Simulation summary

With PBEsol + dilute-defect thermodynamics, we obtain for HfSi (hafnium monosilicide) [Pnma] (0.2 at.% Hf-rich) (remark: the same calculation in r2SCAN missed its lab check on diffusion in compounds) an effective activation energy of Si vacancy diffusion along the c axis at 300 °C (formation + migration) of 3.84 eV, an E_a = E_f + E_m for diffusion along [001] mediated by Hf antisite-vacancy pairs at 300 °C, effective value of 3.53 eV and a c-axis effective activation energy for diffusion mediated by Si interstitials at 300 °C, E_f + E_m of 8.27 eV.
With rev-vdW-DF2, we obtain for the reaction HBr* → Br* + H* on Si-terminated C54-TiSi2(111) precovered with 8.8 Br per nm² (1.36 nm² surface supercell) (remark: not checked against measurements; the surface itself rearranges; an adsorbed state may be short-lived; the layer has a lower arrangement that the search missed; the search may have missed a lower arrangement of the layer; may include a further rebuilding of the surface; the layer is metastable) a ΔE of reaction with adsorbates at infinite separation of -1.19 eV.
Calculations on an In atom (bonded to 4 O and 1 H; to 5 O without the defect; 1.91 Å from the defect) at an O vacancy holding two H (charge 0; as two H on metals; the missing O was bonded to 1 In, 2 Ga and 1 Zn; nearest metals Ga at 1.8 Å, Ga at 2.1 Å, In at 2.1 Å, Zn at 2.6 Å and Zn at 3.6 Å) in a-In–Ga–Zn–O with cation ratio In:Ga:Zn = 1:2:1 with r²SCAN (remark: not checked against measurements; a learned potential made the glass; with the core hole its sign may differ) yield an initial-state chemical shift of the In 1s binding energy from its mean in the defect-free film of 0.16 eV and a defect-induced initial-state shift in the In 1s binding energy of the same atom of 0.55 eV.
With scalar-relativistic MP2, we obtain for a free pair of neutral beryllium and iron atoms (lowest state found, E(AB) − E(A) − E(B)) (remark: not checked against measurements) a pair interaction energy at an interatomic distance of 1.6 Å of 0.187 eV, a pair interaction energy at an interatomic distance of 1.8 Å of 0.034 eV and a pair interaction energy at an interatomic distance of 2 Å of -0.439 eV.
With rev-vdW-DF2, we obtain for SiClI2 adsorbed on Si-terminated TiSi(210) (axes b < c < a) (remark: some starts fell apart, so it may be short-lived) a shortest Si-Ti distance (adsorbate Si, surface Ti) of 2.50 Å, a shortest I-Ti distance (adsorbate I, surface Ti) of 2.84 Å, an intra-adsorbate Cl–Si bond length of 2.11 Å and a d_max(Si-I) within the adsorbate of 2.73 Å.
Calculations on a free-standing (010) slab of polar orthorhombic (Pca21) Hf₀.₅Zr₀.₅O₂ with 6 cation layers (polarization along c, alternating Hf and Zr planes, 1 O per 27 Å² cell on each surface replaced by 2 Cl each) with HSE06 on r2SCAN+rVV10 geometries (remark: not checked against measurements; the k-mesh can miss a band edge) yield an energy from the valence band maximum to the vacuum level (average of both surfaces) of 8.39 eV, an E_ea averaged over the two sides of 3.97 eV and a calculated band gap E_g (counting any surface states) of 4.43 eV.
With r2SCAN + T-matrix and Boltzmann transport, we obtain for an Au substitutional on Mg (Au_Mg) in MgO (magnesia) (RTA at 300 K, q = +1, S = 2/2, n_def = 1×10²⁰ cm⁻³, without phonon–carrier scattering) (remark: this method missed its lab check on dopants that give free carriers; the defect's scattering is probably a little low; leaves out scattering by the defect's spin or reorientation) a phonon frequency at 50% thermal conductivity accumulation of 7.2 THz and a phonon MFP Λ at κ_cum/κ_L = 50% of 20 nm.
Calculations on an O atom (bonded to 1 In and 3 Zn; 2.30 Å from the defect) at an O vacancy (charge 0; the missing O was bonded to 1 In, 1 Ga and 2 Zn; nearest metals In at 1.9 Å, Zn at 2.0 Å, Zn at 2.2 Å, Ga at 2.3 Å and Zn at 3.6 Å) in InGaZnO₄ in a low-density amorphous state at 5.53 g/cm³ with r²SCAN (remark: such values missed their lab check; a learned potential made the glass) yield a C_Q (e²qQ/h) of ¹⁷O of -0.98 MHz and an EFG tensor asymmetry of 0.42.
With PBE0-D3(BJ)//ωB97X-D3(BJ), we obtain for gaseous NO2 (name: nitrogen dioxide) (remark: not checked against measurements) a vertical ionization potential of 11.57 eV, an adiabatic IE of 9.69 eV, an EA (vertical) of 1.20 eV and a first VDE of the corresponding monoanion of 2.73 eV.
Calculations on the reactant complex of the gas-phase oxidative addition RhCp + CH3OH → RhH(CH3O)Cp (triplet electronic state) with PW6B95-D3(BJ)//ωB97X-D3(BJ) (remark: not checked against measurements) yield an enthalpy relative to the separated reactants at 298 K of -59.5 kJ/mol.
Calculations on the reaction Si-C + H2O → Si-OH + H-C of one molecule with one Si-C bond in amorphous SiOCN with 11% H (modelled as Si40O40N18C10H14) (at one 1.86 Å bond picked as typical, with the attacked Si bonded to 2 O, 1 N and 1 C, and the leaving C to 2 H and 2 Si at angles of 109°, 110° and 112° to the bond, in the product) with r2SCAN+rVV10 (remark: the glass is a bond-switching model) yield a net Bader charge of the silicon atom under attack of 3.20 e, a Bader charge on the leaving C atom of -0.76 e, a Bader charge of the oxygen from the molecule of -1.48 e and a transferred-H Bader charge of 0.10 e.
Calculations on a free-standing (111) slab of polar orthorhombic (Pca21) ZrO₂ with 5 cation layers (P along c, adsorption of 1 OH⁻ on the P+ surface and 1 H⁺ on the P− surface per 46 Å²) with r2SCAN+rVV10 (remark: not checked against measurements) yield a mid-film polar off-centering as a proportion of bulk, measured along the bulk off-centering direction of 103 %, a magnitude of the in-plane cation–anion polar displacement at the film center of 0.237 Å and a polar displacement of cations relative to anions at the film center, toward the positive surface of 0.181 Å.